Computed values

## gas-phase ligand exchange MoCp2Cl2 + AlH3 → MoHCpCl2 + AlH2Cp
PW6B95-D3(BJ)//ωB97X-D3(BJ) results
remark: not checked against measurements
TS enthalpy at 298 K relative to separated reactants (singlet pathway, step 2 of 2): -23.7 kJ mol⁻¹

## Si-N bond breaking by H2O, with assistance from NH3, in the water-solvated Si(CH3)(OH)2-NHSiH3 cluster model of SiCN, 3 further explicit waters, etchant at 1 mol/L, associative path
r²SCAN-D4/SMD//B3LYP-D4 results
remark: this method missed its lab check; in ωB97M-V/SMD it lies below a neighboring minimum, so is no barrier from that side
free energy at 25 °C of the third activated complex (cleavage of the Si-N bond) with the separated reactants taken as zero: 35.5 kJ mol⁻¹

## HF* → F* + H* on Si-terminated tetragonal MoSi2(112) with 16.9 F/nm² precoverage, 1.24 nm² cell
harmonic transition-state theory on RPBE//rev-vdW-DF2 results
remark: the layer has a lower arrangement that the search missed; the barrier may be too high, as the path starts above the reactants' lowest state; the surface itself rearranges; the layer rearranges into a higher form than its reference, and a lower one may exist; may include a further rebuilding of the surface
log10 of the reactive sticking coefficient at 300 °C, neglecting site blocking by the layer: -15.2

## bixbyite Y2O3, O-O pair (O_i–O_i), charge 0, C1 symmetry, atom: the defect's O with the longer distance to its nearest O, with 1 O and 3 Y as neighbours
r2SCAN meta-GGA results
maximum eigenvalue of the atom's 3×3 on-site Hessian block (all other atoms frozen): 27.3 eV/Å²
intermediate principal value of the onsite force-constant tensor Φii (all other atoms clamped): 13.7 eV/Å²
on-site IFC (softest axis, other atoms fixed): 5.43 eV/Å²

## zinc-blende ZnS, Cl-vacancy pair (ClS–VS), in its lowest form at each charge
HSE06 hybrid DFT results
remark: the pair may not be bound; not checked against measurements
trap level Et − Ev (3+/1+): 1.28 eV

## amorphous oxide of In and Zn in the atomic ratio 5:1, O atom (bonded to 4 In; 3.42 Å from the defect) at an O vacancy holding one H (charge +1; as H on metal; the missing O was bonded to 3 In; nearest metals In at 2.0 Å, In at 2.3 Å, In at 2.3 Å, Zn at 3.0 Å and In at 3.4 Å)
LAK on r²SCAN geometries results
remark: such values missed their lab check; a learned potential made the glass
electric quadrupole coupling constant C_Q of the O-17 nucleus: 1.85 MHz

## single F atom on suspended graphene containing a Stone–Wales defect
r²SCAN+rVV10 results
remark: barely checked against measurements
E(host) + E(free atom) − E(host + atom) at the lowest-energy site: 2.48 eV
adsorption energy vs ½ F2 at the lowest-energy site: -1.64 eV
relative stability vs an adatom on the pristine sheet at the deepest site (negative = more stable): -0.97 eV

## rutile TiO2 with 1 B for Ti and 1 Ta for Ti in 16 formula units, lowest arrangement found, stress-free, space group P1, the ideal rutile cell's axes a ≤ b
DFT-LDA results
remark: the same calculation in r2SCAN+rVV10 missed its lab check; the rutile cell can't hold a distortion that may lower it; the cell is polar, so this may be a frozen ferroelectric's response; undoped rutile TiO2 comes out much too soft
a-axis soft-mode frequency: 71 cm-1
b-axis soft-mode frequency: 77 cm-1
ω_soft (E ∥ c): 84 cm-1
proportion of the ionic dielectric response along a arising from the soft phonon: 0.27
soft-mode fraction of the ionic dielectric tensor component ε_ion,bb: 0.18
soft-mode share of the c-axis lattice permittivity: 0.26

## solid Os(cod)(C7H7F) (C7H7F has SMILES Cc1ccc(F)cc1), molecular crystal, space group P21/c, 4 formula units per primitive cell, hypothetical packing copied from the Ru analogue, an ordered model of a disordered crystal
r²SCAN+rVV10//rev-vdW-DF2 results
remark: the same calculation in rev-vdW-DF2 missed its lab check on differences between like compounds; melting and decomposition are ignored
decadic logarithm of the saturation pressure p_sat in Pa at 25 °C: -4.1
decadic logarithm of the saturation pressure p_sat in Pa at 75 °C: -1.2
decadic logarithm of the saturation pressure p_sat in Pa at 125 °C: 1.0
decadic logarithm of the saturation pressure p_sat in Pa at 175 °C: 2.7
T_sub(P_vap = 1 Torr): 431 K

## ordered Hf0.5Zr0.5O2 (Pc), W-H pair (W_Hf–H_i), net spin 2 μB at charge +1 and 1 μB at charge 0, in a metastable form at charge +1
r2SCAN meta-GGA results
remark: a lower electronic state was found; one vibration describes it poorly; from an extrapolated curve; such values missed their lab check
Huang–Rhys factor for lattice relaxation after the charge-state change +1 → 0, evaluated in charge state 0: 28

## gaseous Mn(iPr-amd)2, name: bis(N,N'-diisopropylacetamidinato)manganese
ωB97M-V//ωB97X-D3(BJ) results
remark: not checked against measurements; the ion is at best metastable
adiabatic electron affinity: -0.66 eV
VDE of the anion: 0.46 eV

## parallel bilayer of GaSe-type AlSe on GaSe in AbbA CaaC stacking, sites lettered from the bottom, anions in capitals, strained to a common lattice
rev-vdW-DF2 results
remark: not checked against measurements
Δφ (electrostatic potential in vacuum, above minus below): 49.8 mV
frequency of the shearing vibration between rigid layers: 14.3 cm-1
rigid-layer breathing mode frequency: 27.3 cm-1

## HI on Ir(111) with 7.8 preadsorbed CO per nm², 1.03 nm² cell
r²SCAN+rVV10//rev-vdW-DF2 results
remark: the same calculation in rev-vdW-DF2 missed its lab check on clean surfaces; the layer rearranges into a higher form than its reference, and a lower one may exist; an adsorbed state may be short-lived
Ead (negative = bound): -0.50 eV
change in adsorption energy relative to the clean surface (positive = weaker binding): 0.36 eV

## amorphous mixed oxide of indium, gallium and zinc in the atomic proportions 2:3:1, O atom (bonded to 1 In and 2 Ga; 3.83 Å from the defect) at interstitial H (charge -1; as H on metal; nearest metals Ga at 1.6 Å, In at 2.0 Å, Zn at 3.0 Å, Ga at 3.1 Å and In at 3.5 Å)
r2SCAN meta-GGA results
remark: not checked against measurements; a learned potential made the glass; usually not the lowest form at this charge; includes a lasting rearrangement of the glass; without the cell's charged background, about 0.2 eV higher per unit of positive charge; with the core hole its sign may differ
initial-state O 1s core-level binding energy shift relative to the O average in the defect-free film: 0.32 eV
initial-state chemical shift of the O 1s XPS binding energy from the same atom's defect-free value: 0.05 eV

## pristine Cu(100), Zn atom (in C2H5Zn; bonded to C, and to 4 Cu of the surface) of the adsorbed product of the step ZnEt2 → ZnEt* + Et*, coverage 0.99 per nm²
r²SCAN ΔSCF on r²SCAN+rVV10 geometries results
remark: its lab check passed, but had no case like this; its calibration, in a metal, may not carry over; the product may have lower forms
Zn 2p3/2 core-level binding energy (CLBE, Fermi-level reference, aligned to one measured peak): 1021.13 eV

## an intermediate of the gas-phase reaction Ru(C2H5)Cp(CO)2 + SiH3OH → Ru(OSiH3)Cp(CO)2 + C2H6, singlet, in which the incoming O or N is bound to a CO's carbon; second reactant: a molecular model of a lone silanol, in its smallest model; surface modeled: silica
ωB97X-D3(BJ) results
length of the Ru–C bond that is cleaved in the reaction: 2.58 Å
Mayer bond order of the Ru–C bond broken in the reaction: 0.25
length of the H–O bond that is cleaved in the reaction: 3.49 Å
Mayer bond order of the H–O bond broken in the reaction: 0.00
Ru–O distance (bond formed in the reaction): 2.87 Å
Mayer bond order of the new Ru–O bond made by the reaction: 0.00

## monoclinic HfO2 (P21/c), Al-Ta pair (AlHf–TaHf), charge +1, spin 1/2, about C1 symmetry, nucleus: Al with 6 O at 1.84 to 2.10 Å, part of the defect, 2.08 Å from the atom with the most spin
r²SCAN on HSE06 geometries results
remark: a lower, rearranged state exists
Voronoi atomic spin population ρ: -0.008 electrons

## the reaction Ru(acac)2(CO)2* → Ru(CH3C(O)CHC(CH2)O)(acac)(CO)2* + H* on Ru(10-15) precovered with 10.6 B per nm², 1.69 nm² cell, acac: acetylacetonate
rev-vdW-DF2 results
remark: this method missed its lab check on clean surfaces' barriers; the search may have missed a lower arrangement of the layer; the clean surface was searched harder than the layer; it binds differently on the clean surface
ΔEa,app (covered − clean), with gas-phase reference states: 0.67 eV

## wurtzite AlN (P63mc), Si on Al's site, charge -1, Cs symmetry, atom: the defect's Si, with 3 N and 2 Al as neighbours
r2SCAN meta-GGA results
maximum eigenvalue of the atom's 3×3 on-site Hessian block (all other atoms frozen): 29.5 eV/Å²
intermediate principal value of the onsite force-constant tensor Φii (all other atoms clamped): 27.4 eV/Å²
on-site IFC (softest axis, other atoms fixed): 14.5 eV/Å²

## Ag (Fm-3m), Ir diffusion by exchange with a vacancy, on Ag's site, paired with a vacancy of Ag
optB86b-vdW on r²SCAN geometries results
remark: not checked against measurements
migration barrier in all three dimensions: 1.46 eV
highest saddle-point energy for solute jumps, relative to the most stable solute–vacancy pair: 1.46 eV
solute–vacancy binding enthalpy at 0 K (positive when the pair is bound): 0.03 eV

## pristine Al(111), F atom (bonded to W; F-W 1.87 Å) of intact adsorbed WF6, coverage 0.91 per nm²
r²SCAN on r²SCAN+rVV10 geometries results
remark: partly dissociated, with a bond stretched by over 18%; at best metastable, as a reacted form is lower
ground-state Bader charge of F: -0.59 e
Bader atomic charge q(F) in the core-hole final state, hole charge counted: 0.03 e
Bader electrons gained by the adsorbate upon core-hole creation (overestimates the charge transfer): 0.79

## interstitial hydrogen near the interface between Si3N4 and Si(111), 0.9 Å into the amorphous Si3N4 from interface 1, bonded to 1 N at charge +1, bonded to 1 N at charge -1
HSE06 hybrid DFT results
remark: one site in one model; the H stays a proton, with its electrons on the stack's own atoms
net spin moment of the cell at charge 0: 1 μ_B
d(H–N), shortest bond of the H atom, q = 0: 1.012 Å
q_IAO(H), charge state 0: 0.29 e
largest Hirshfeld-projected spin on any one atom, an Si atom, charge state 0: 0.47 μ_B

## GeSe2 (amorphous), reaction Ge-Se + NH3 → Ge-NH2 + H-Se of one molecule with one Ge-Se bond, at one 2.37 Å bond picked for a low transition state, with the attacked Ge bonded to 4 Se, and the leaving Se to 2 Ge at an angle of 101° to the bond
transition-state theory on r²SCAN+rVV10 results
remark: not checked against measurements; a learned potential made the glass; a higher saddle may lie on the way; no tunnelling or back reaction
log10(A/s⁻¹) at 900 °C (ZPE term included in A): 14.0

## amorphous oxide of Ga and Zn in the atomic ratio 1:2, Zn atom (neighbours O at 1.90, 1.95 and 2.02 Å; H at 1.66 Å; nearest metal Zn at 2.81 Å; 1.66 Å from the defect) at an O vacancy holding one H (charge +1; as H on metal; the missing O was bonded to 4 Zn; nearest metals Zn at 1.7 Å, Zn at 2.0 Å, Zn at 2.2 Å, Zn at 2.7 Å and Zn at 3.2 Å)
r2SCAN meta-GGA results
remark: such values missed their lab check; a learned potential made the glass
⁶⁷Zn quadrupole coupling constant (C_Q): 19.0 MHz
asymmetry ηQ of the quadrupole coupling tensor: 0.58